hydroxylated monoclinic HfO2(-111), with 2.3 terminal OH, 2.3 bridging OH and 2.3 H2O per nm², surface Hf atom (bonded to 6 O, and to N of the adsorbate; 1.8 Å below the adsorbate-free surface's top heavy atom) beside the adsorbed product of the step O-H* + Ta(NMe2)5 → O-Ta(NMe2)4* + HNMe2, coverage 0.76 per nm² by HSE06 ΔSCF on r²SCAN+rVV10 geometries (remark: its lab check passed, but had no case like this; the product may have lower forms; less sure for a transition metal in a compound) => Hf 4f7/2 BE shift from the substrate signal 0.21 eV